formula  system  theory  remark  result
amorphous gallium-zinc oxide (2:1 Ga:Zn)  O atom (bonded to 1 Ga and 3 Zn; 3.73 Å from the defect) at interstitial H (charge +1; as a hydroxyl; nearest metals Ga at 2.4 Å, Zn at 2.5 Å, Zn at 2.5 Å, Ga at 2.7 Å and Ga at 2.8 Å)  r2SCAN  such values missed their lab check; a learned potential made the glass  ¹⁷O quadrupolar coupling constant C_Q 2.54 MHz; ηQ 0.83
amorphous indium-gallium oxide (3:1 In:Ga)  O atom (bonded to 3 In and 1 Ga; 3.47 Å from the defect) at an O vacancy holding two H (charge +2; as one H on metal and a hydroxyl; the missing O was bonded to 1 In and 2 Ga; nearest metals In at 1.8 Å, Ga at 1.8 Å, Ga at 2.7 Å, Ga at 2.9 Å and Ga at 3.5 Å)  r2SCAN  such values missed their lab check; a learned potential made the glass  ¹⁷O quadrupolar coupling constant C_Q -2.52 MHz; ηQ 0.61
amorphous InGaZnO4 of low density (4.75 g/cm³)  O atom (bonded to 1 In, 1 Ga and 1 Zn; 3.76 Å from the defect) at an O vacancy holding one H (charge -1; as H on metal; the missing O was bonded to 3 In; nearest metals In at 2.0 Å, In at 2.6 Å, In at 2.9 Å, Zn at 3.1 Å and In at 3.6 Å)  r2SCAN  such values missed their lab check; a learned potential made the glass; metals trap two of the electrons, and in HSE06 such forms are almost never as stable as charge +1  ¹⁷O quadrupolar coupling constant C_Q 5.02 MHz; ηQ 0.25
amorphous In-Ga-Zn oxide (In:Ga:Zn = 4:1:1)  O atom (bonded to 2 In and 1 Ga; 1.56 Å from the defect) at interstitial H (charge -1; as a hydroxyl; nearest metals In at 2.4 Å, In at 2.4 Å, In at 2.5 Å, In at 2.9 Å and Ga at 3.0 Å)  LAK on r2SCAN geometries  such values missed their lab check; a learned potential made the glass; metals trap two of the electrons, and in HSE06 such forms are almost never as stable as charge +1; includes a lasting rearrangement of the glass  ¹⁷O quadrupolar coupling constant C_Q 3.79 MHz
a-In2O3  O atom (bonded to 4 In; 2.74 Å from the defect) at an O vacancy (charge +2; the missing O was bonded to 4 In; nearest metals In at 2.3 Å, In at 2.5 Å, In at 2.5 Å, In at 2.6 Å and In at 3.1 Å)  HSE06 on r2SCAN geometries  such values missed their lab check; a learned potential made the glass  ¹⁷O quadrupolar coupling constant C_Q -2.51 MHz
amorphous In-Ga-Zn-O (In:Ga:Zn = 2:1:1)  O atom (bonded to 1 In, 2 Ga and 1 Zn; to 2 Ga and 1 Zn without the defect; 3.95 Å from the defect) at an O vacancy holding two H (charge 0; as two H on metals; the missing O was bonded to 4 In; nearest metals In at 1.9 Å, In at 2.4 Å, In at 2.6 Å, In at 3.5 Å and In at 3.6 Å)  LAK on r2SCAN geometries  such values missed their lab check; a learned potential made the glass; includes a lasting rearrangement of the glass  ¹⁷O quadrupolar coupling constant C_Q 2.53 MHz
amorphous In-Ga-Zn oxide (In:Ga:Zn = 1:1:4)  O atom (bonded to 2 In and 1 Zn at 1.88 to 2.06 Å), defect-free, quenched sample 3  HSE06 on r2SCAN geometries  such values missed their lab check; a learned potential made the glass  ¹⁷O quadrupolar coupling constant C_Q 3.54 MHz
amorphous In-Ga-Zn-O (In:Ga:Zn = 1:1:2)  O atom (bonded to 1 In and 3 Zn at 1.94 to 2.21 Å), defect-free, quenched sample 4  r2SCAN with semicore states  such values missed their lab check; a learned potential made the glass  ¹⁷O quadrupolar coupling constant C_Q 1.59 MHz
amorphous In-Ga-Zn-O (In:Ga:Zn = 3:1:2)  O atom (bonded to 2 In and 2 Zn; to 1 In and 2 Zn without the defect; 2.97 Å from the defect) at an O vacancy (charge 0; the missing O was bonded to 1 In, 1 Ga and 2 Zn; nearest metals Ga at 1.7 Å, Zn at 1.8 Å, Zn at 1.9 Å, In at 2.6 Å and Ga at 3.3 Å)  HSE06 on r2SCAN geometries  such values missed their lab check; a learned potential made the glass; the sign means little, as η is near 1  ¹⁷O quadrupolar coupling constant C_Q 4.05 MHz
amorphous In-Ga-Zn-O (In:Ga:Zn = 2:1:3)  O atom (bonded to 2 In and 1 Ga; 3.78 Å from the defect) at interstitial H (charge +1; as a hydroxyl; nearest metals Zn at 2.5 Å, In at 2.7 Å, In at 2.7 Å, In at 2.7 Å and Zn at 2.9 Å)  HSE06 on r2SCAN geometries  such values missed their lab check; a learned potential made the glass; includes a lasting rearrangement of the glass  ¹⁷O quadrupolar coupling constant C_Q 4.79 MHz
amorphous indium-zinc oxide (5:1 In:Zn)  O atom (bonded to 4 In; 2.73 Å from the defect) at interstitial H (charge -1; as H on metal; nearest metals In at 1.9 Å, In at 2.3 Å, Zn at 2.6 Å, Zn at 2.9 Å and In at 3.2 Å)  HSE06 on r2SCAN geometries  such values missed their lab check; a learned potential made the glass; usually not the lowest form at this charge  ¹⁷O quadrupolar coupling constant C_Q -2.00 MHz
amorphous Ga2O3  O atom (bonded to 3 Ga; to 2 Ga without the defect; 2.83 Å from the defect) at an O vacancy holding one H (charge -1; as H on metal; the missing O was bonded to 4 Ga; nearest metals Ga at 1.9 Å, Ga at 2.1 Å, Ga at 2.2 Å, Ga at 2.3 Å and Ga at 3.2 Å)  HSE06 on r2SCAN geometries  such values missed their lab check; a learned potential made the glass; metals trap two of the electrons, and in HSE06 such forms are almost never as stable as charge +1  ¹⁷O quadrupolar coupling constant C_Q 5.70 MHz